Computed values

| Crystal | Case | Theory | Remark | Energy of the transition state relative to the gas-phase reactant [eV] |
|---|---|---|---|---|
| HCHO* → HCO* + H* step on rhodium(111) carrying 2.5 preadsorbed N,N'-dimethylacetamidinate (Me-amd) ligands per nm² | 1.57 nm² cell, Me-amd: N,N'-dimethylacetamidinate | rev-vdW-DF2 | this method missed its lab check on clean surfaces' barriers; any barrier to entering the layer is left out | -1.11 |